First-principles data

formula; system; method; density of states within about 0.2 eV of the Fermi energy [states/eV per atom]; average band velocity magnitude at E_F [10⁵ m/s]; elastic strain energy [meV atom⁻¹]; uniaxial stress σ (positive in tension) [GPa]
MoSi2-type PdTi₂; +1.5% uniaxial strain along [001], other dimensions held; r2SCAN; 0.618; 4.354; 1.611; 2.567